Simulation summary

PBEsol+DMFT run on CsFeS₂O₈ (P3̄) (remark: not the ground state) finished: maximum long-time d-shell magnetic moment in the paramagnetic phase = 4.726 μ_B, largest unscreened (instantaneous) d-shell local moment = 4.751 μ_B
PBEsol run on La2CoZnBi (P4/mmm), Au substituting for Zn, 1 in 6 finished: unit-cell edge length a = 5.189 Å, lattice parameter c = 4.651 Å, mean distance between the dopant and its 2 nearest neighbours = 2.479 Å, relative change in volume per atom = 0.273 %
PET-OMat-S (machine-learned potential) run on Re₃PtFe₄ intermetallic (Fmm2) finished: transverse wave speed cT in a polycrystalline solid = 3.000 km s⁻¹, Debye temperature derived from elastic moduli = 426.2 K
HSE06 run on tantalum vanadium carbide (Ta₂V₂C₃) (C2/m), (001) surface, 10.0-Å-thick slab finished: WF = 3.65 eV
HSE06 run on rhodium bismuth sulfide (RhBiS₂) (R3̄m), neutral S_Rh center, 28 atoms/cell finished: density of electronic states g(E) within roughly 0.4 eV on either side of the Fermi level = 0.157 states/eV per atom
HSE06 run on ZnInNO (Pmc2₁), Ga_In center, 1-in-8 replacement finished: theoretical largest gap near EF = 1.175 eV, theoretical HOMO-LUMO gap = 1.175 eV
r2SCAN run on magnesium iron tantalum oxide (Mg₂FeTaO₆) (R3), Cl_O center (site 1 of 2), 2.38% Cl substitution (remark: not the ground state) finished: unit-cell edge length a = 5.164 Å, lattice parameter c = 14.01 Å, mean distance between the dopant and its 4 nearest neighbours = 2.395 Å, relative change in volume per atom = 2.089 %
HSE06 run on CsRbBr₂F₂ (I4mm) finished: unit-cell edge length a = 4.221 Å, lattice parameter c = 20.12 Å
vdW-DF3-opt2 run on NiAs-type SnCu, Au_Cu center, 1-in-16 replacement finished: density of electronic states g(E) within roughly 0.4 eV on either side of the Fermi level = 0.307 states/eV per atom
HSE12 run on Mg6PtGa2 (P31m) finished: density of electronic states g(E) within roughly 0.4 eV on either side of the Fermi level = 0.279 states/eV per atom
PBEsol run on Au₃Ag₃In₂ intermetallic (P3m1), (112̄0) surface, 5.9-Å-thick slab finished: mean nearest-neighbour (NN) spacing = 2.745 Å, film thickness measured between the outermost atomic centers = 5.333 Å, minimum nearest-neighbour distance = 2.621 Å
PBEsol run on SrRuIr₂Ga₄ intermetallic (R3̄m), Cu_Ru center, 1-in-4 replacement finished: density of electronic states g(E) within roughly 0.4 eV on either side of the Fermi level = 0.402 states/eV per atom
LDA run on Ca₂Zn₃Al intermetallic (P6₃/mmc), (101̄0) surface, 14.5-Å-thick slab (remark: doubtful) finished: density of electronic states g(E) within roughly 0.2 eV on either side of the Fermi level = 0.397 states/eV per atom
OFR2 run on PdIn2 (I4/mcm) finished: ΔHf = -0.42 eV per atom
r2SCAN+rVV10 run on SrRuTeO₆ (P312) finished: theoretical band-gap energy = 0.38 eV
HISS run on Pt₃Ag₂ intermetallic (I4/mmm), (110) surface, 7.8-Å-thick slab finished: theoretical band-gap energy = 0.00 eV
HSEsol run on Ti5Ru6Sb (Immm) finished: theoretical band-gap energy = 0.00 eV
WC run on lithium strontium orthosilicate (I4̄2m) finished: theoretical largest gap near EF = 5.072 eV, theoretical HOMO-LUMO gap = 5.072 eV
B1WC run on In₈PAs₃Sb₄ (R3m), neutral Sb_As center (site 2 of 3), 48 atoms/cell (remark: doubtful: the k-mesh, or the interpolation on it, may be too coarse) finished: theoretical largest gap near EF = 0.355 eV, theoretical HOMO-LUMO gap = 0.355 eV
r2SCAN run on HfTa₅W₆ intermetallic (Immm), (001) surface, 6.8-Å-thick slab finished: theoretical band-gap energy = 0.00 eV
r2SCAN run on manganese gallium selenide (Mn₂Ga₂Se₅) (P3̄m1), 2D sheet, 1 monolayer (remark: not the ground state) finished: conduction band minimum below the vacuum level = 4.07 eV
HISS run on Co₅Pd intermetallic (P3̄m1), (112̄0) surface, 7.6-Å-thick slab (remark: doubtful: the cells may be in different spin or electronic states, so their differences needn't come from the stated change) finished: magnetization M = 1.72 μB/atom
r2SCAN run on BaPdZn₂ intermetallic (Cmcm) finished: average volume per atom = 23.4 Å³ per atom
HISS run on tin zinc oxide (SnZnO₂) (P1̄), (001) surface, 22.2-Å-thick slab finished: VBM depth below vacuum = 6.01 eV
r2SCAN+D3(BJ) run on (101̄1)-oriented tungsten dinitride surface (P6₄22), 15.8-Å-thick slab finished: conduction band minimum below the vacuum level = 5.02 eV
PBEsol run on scandium zirconium tantalum oxide (ScZrTaO₆) (P4₂nm) finished: bulk modulus K = 209 GPa
PBEsol run on Fe3Al (Fm-3m) finished: unit-cell edge length a = 5.660 Å [lab value: a = 5.791 Å (D0_3)]
r2SCAN run on Zr5Se4 (I4/m), (001) surface, 7.2 Å film finished: mean nearest-neighbour (NN) spacing = 2.687 Å, film thickness measured between the outermost atomic centers = 5.726 Å, minimum nearest-neighbour distance = 2.606 Å
HSE06 run on AuIn intermetallic, (001)-oriented slab, approx. thickness 13 Å, Pd instead of the outermost In finished: theoretical band-gap energy = 0.00 eV
PET-MAD-S 1.6 (machine-learned potential) run on Zr₄SiC₂ (Cmcm) finished: average volume per atom = 16.2 Å³ per atom
HSE06 run on Chevrel-phase Mo₆BiSe₈ finished: density of electronic states g(E) within roughly 0.4 eV on either side of the Fermi level = 0.289 states/eV per atom
r2SCAN+rVV10 run on Sc₄CS₃ (I4/mmm) finished: ΔHf = -1.90 eV per atom